Calculated properties

[revTPSS] La2In3AgS8 (Imm2) (remark: doubtful: it includes the strain energy of another functional's geometry): enthalpy of formation = -1.00 eV/atom
[PET-OMat-S (machine-learned potential)] GaAgTe2 (I-42d, No. 122), -1.5% biaxial strain parallel to (110): frequency of the lowest Γ-point optical mode (negative values denote imaginary frequencies) = 24.94 cm-1
[DFT (LDA)] Co2Pt2IrAl (P4mm), on the lattice of Co2Pt2NiAl: D(E) averaged from about 0.2 eV below to about 0.2 eV above E_F = 1.092 states/eV per atom, spin polarisation in the vicinity of the Fermi level = -33.37 %, largest atomic spin magnetic moment = 1.760 μ_B
[DFT-PBEsol] Ru2O3 (Immm, No. 71): D(E) averaged from about 0.2 eV below to about 0.2 eV above E_F = 0.834 states/eV per atom, polarization-averaged intraband plasma energy = 3.173 eV, direction-averaged ρλ = 12.60 10⁻¹⁶ Ω m²